{"formula": "S3 Se1 Sn1 Ti1", "sg": "No. 6", "case": "pressurized to 2 GPa", "xc": "HSEsol", "DOS within ~0.2 eV of E_F [states/eV per atom]": 0.122}
{"formula": "Ti4InGeN2", "sg": "P-6m2", "xc": "SOGGA11", "DOS within ~0.2 eV of E_F [states/eV per atom]": 0.636}
{"formula": "P2 S4 Ti1 Zr3", "sg": "No. 6", "xc": "rVV10", "DOS within ~0.2 eV of E_F [states/eV per atom]": 0.470, "Voigt–Reuss–Hill shear modulus [GPa]": 29.68, "aggregate Young's modulus Y (VRH) [GPa]": 75.00, "ν (Hill average)": 0.263}
{"formula": "C1 Ga1 Ti3", "sg": "No. 63", "xc": "GGA-PBEsol", "DOS within ~0.2 eV of E_F [states/eV per atom]": 0.680, "Voigt–Reuss–Hill shear modulus [GPa]": 111.6, "aggregate Young's modulus Y (VRH) [GPa]": 270.9, "ν (Hill average)": 0.214, "aggregate compressional wave velocity V_P [km s⁻¹]": 7.504, "transverse elastic wave velocity in the polycrystal [km s⁻¹]": 4.527}
{"formula": "W4Rh", "sg": "I4/m", "case": "on the lattice of W4Ag", "xc": "LDA", "DOS within ~0.2 eV of E_F [states/eV per atom]": 1.058}
{"formula": "Fe1 S1", "sg": "No. 129", "case": "under uniaxial strain of +2% in the [100] direction, other dimensions fixed", "xc": "HSE06+D3(BJ)", "DOS within ~0.2 eV of E_F [states/eV per atom]": 0.272, "mean Fermi speed [10⁵ m/s]": 4.818, "total energy per atom referenced to zero strain [meV per atom]": 2.968, "uniaxial stress (tension positive) [GPa]": 3.094}
{"formula": "Al3 V1 Zr2", "sg": "No. 166", "case": "[0001] axis strained uniaxially by +1.2%", "xc": "LDA", "DOS within ~0.2 eV of E_F [states/eV per atom]": 1.056, "max. atomic spin moment m_s [μ_B]": 0.001, "spin polarisation near the Fermi level [%]": -4.49}
{"formula": "In6 Sc1 Zr1", "sg": "No. 123", "xc": "MGGAC", "DOS within ~0.2 eV of E_F [states/eV per atom]": 0.379}
{"formula": "Ge2 Ta1 Ti2 Zr1", "sg": "No. 99", "xc": "r²SCAN", "DOS within ~0.2 eV of E_F [states/eV per atom]": 0.677, "unscreened plasma energy averaged over polarisation directions [eV]": 3.726, "unscreened plasma energy in the basal plane [eV]": 4.168, "c-axis unscreened plasma energy [eV]": 2.630, "bulk resistivity × MFP, directional mean [10⁻¹⁶ Ω m²]": 13.42, "product of resistivity and electron mean free path in the ab plane [10⁻¹⁶ Ω m²]": 10.95}
{"formula": "Fe1 Mn2 Pb1", "sg": "No. 216", "xc": "HSE06", "remark": "not the ground state", "DOS within ~0.2 eV of E_F [states/eV per atom]": 0.429, "spin polarisation near the Fermi level [%]": -44.13, "elastic modulus C11 [GPa]": -41.37, "elastic modulus C12 [GPa]": 47.70, "elastic modulus C44 [GPa]": 19.33, "max. atomic spin moment m_s [μ_B]": 4.441}
{"formula": "TaAgAl", "sg": "Imma", "xc": "GAM", "DOS within ~0.2 eV of E_F [states/eV per atom]": 0.551}
{"formula": "Ag1 In1 Sn1 Zr1", "sg": "No. 47", "xc": "HSE06", "DOS within ~0.2 eV of E_F [states/eV per atom]": 0.328, "mean Fermi speed [10⁵ m/s]": 7.038}
{"formula": "F6 N1 O2 Pt1", "sg": "No. 65", "case": "pressurized to 2 GPa", "xc": "rVV10", "DOS within ~0.2 eV of E_F [states/eV per atom]": 0.645, "spin polarisation near the Fermi level [%]": -74.80, "max. atomic spin moment m_s [μ_B]": 0.399}
{"formula": "ZrTiN2", "sg": "Pmmn", "xc": "MN15-L", "DOS within ~0.2 eV of E_F [states/eV per atom]": 0.352}
{"formula": "TiNbMo", "sg": "Imma", "xc": "OFR2", "DOS within ~0.2 eV of E_F [states/eV per atom]": 1.148}
{"formula": "B1 Cd2", "sg": "No. 164", "xc": "GGA-PBEsol", "DOS within ~0.2 eV of E_F [states/eV per atom]": 0.300, "unscreened plasma energy averaged over polarisation directions [eV]": 7.899, "unscreened plasma energy in the basal plane [eV]": 8.285, "c-axis unscreened plasma energy [eV]": 7.066, "bulk resistivity × MFP, directional mean [10⁻¹⁶ Ω m²]": 9.538, "product of resistivity and electron mean free path in the ab plane [10⁻¹⁶ Ω m²]": 8.699}
{"formula": "CsRbCd2Bi2", "sg": "P4mm", "xc": "r2SCAN-L", "DOS within ~0.2 eV of E_F [states/eV per atom]": 0.105}
{"formula": "Nb2Al", "sg": "P63/mmc", "xc": "r²SCAN", "DOS within ~0.2 eV of E_F [states/eV per atom]": 0.678, "unscreened plasma energy averaged over polarisation directions [eV]": 3.852, "unscreened plasma energy in the basal plane [eV]": 3.692, "c-axis unscreened plasma energy [eV]": 4.152, "bulk resistivity × MFP, directional mean [10⁻¹⁶ Ω m²]": 12.81, "product of resistivity and electron mean free path in the ab plane [10⁻¹⁶ Ω m²]": 12.81}
{"formula": "C1 Zn1 Zr2", "sg": "No. 166", "xc": "LAK", "DOS within ~0.2 eV of E_F [states/eV per atom]": 0.340, "mean Fermi speed [10⁵ m/s]": 4.802}
{"formula": "Au5 Pt1", "sg": "No. 65", "case": "-2.4% biaxial strain parallel to (100)", "xc": "LDA", "DOS within ~0.2 eV of E_F [states/eV per atom]": 0.293}
{"formula": "Al1 Ge2 In1 Sr1", "sg": "No. 156", "xc": "HSE12s+SOC", "DOS within ~0.2 eV of E_F [states/eV per atom]": 0.063}
{"formula": "NbO", "sg": "R-3m", "xc": "vdW-DF2", "DOS within ~0.2 eV of E_F [states/eV per atom]": 0.516, "mean Fermi speed [10⁵ m/s]": 6.585}
{"formula": "La1 Rh1 Sn3", "sg": "No. 107", "xc": "LDA", "DOS within ~0.2 eV of E_F [states/eV per atom]": 0.369}
{"formula": "CaAuSb", "sg": "P63mc", "case": "+1.2% uniaxial strain along [1-100]", "xc": "optB86b-vdW", "DOS within ~0.2 eV of E_F [states/eV per atom]": 0.074}
{"formula": "Ga2AlBSb4", "sg": "P3m1", "case": "-2% biaxial strain in the (0001) plane", "xc": "r²SCAN", "DOS within ~0.2 eV of E_F [states/eV per atom]": 0.029, "total energy per atom referenced to zero strain [meV per atom]": 9.403, "mean in-plane stress σ_∥ (positive = tensile) [GPa]": -2.961}
{"formula": "As4 Sb1 Sc5", "sg": "No. 71", "xc": "PBEsol+SOC", "DOS within ~0.2 eV of E_F [states/eV per atom]": 0.166}
{"formula": "fcc Cu", "xc": "GGA-PBEsol", "DOS within ~0.2 eV of E_F [states/eV per atom]": 0.299, "mean Fermi speed [10⁵ m/s]": 10.85, "unscreened plasma energy averaged over polarisation directions [eV]": 9.082, "bulk resistivity × MFP, directional mean [10⁻¹⁶ Ω m²]": 6.507, "measured": "plasma energy = 8.76 eV (Drude fit to optical data)"}
{"formula": "Sb3 Se2", "sg": "No. 166", "case": "-3.6% biaxial (0001) strain at constant perpendicular cell length", "xc": "HSE06", "DOS within ~0.2 eV of E_F [states/eV per atom]": 0.496, "total energy per atom referenced to zero strain [meV per atom]": 25.19, "mean in-plane stress σ_∥ (positive = tensile) [GPa]": -4.472}
{"formula": "Al2 Co1 Cu1", "sg": "No. 67", "xc": "WC", "DOS within ~0.2 eV of E_F [states/eV per atom]": 0.115}
{"formula": "Nb2 Rh1 V1", "sg": "No. 123", "xc": "LDA", "DOS within ~0.2 eV of E_F [states/eV per atom]": 0.867, "mean Fermi speed [10⁵ m/s]": 2.969}
{"formula": "Ni1 Pd7", "sg": "No. 225", "xc": "optB86b-vdW+SOC", "DOS within ~0.2 eV of E_F [states/eV per atom]": 1.889, "max. atomic spin moment m_s [μ_B]": 0.925, "maximum absolute local orbital moment [μ_B]": 0.107}
{"formula": "Cu8 Ni1", "sg": "No. 139", "xc": "HSE03", "DOS within ~0.2 eV of E_F [states/eV per atom]": 0.252}